gas-phase reaction [AgMe]2 → 2 AgMe | ωB97M-V//PBE0-D3(BJ) (remark: not checked against measurements) | Gibbs energy of reaction at 500 K and 1 bar: 22 kJ/mol | Gibbs energy of reaction at 700 K and 1 bar: -2 kJ/mol